Formula  Symmetry  Case  Theory  Computed energy gap between occupied and unoccupied states [eV]
In2Ga3Al2Sb7  Imm2  neutral Al-on-Sb antisite (site 5 of 7), 28-atom cell  LDA  0.000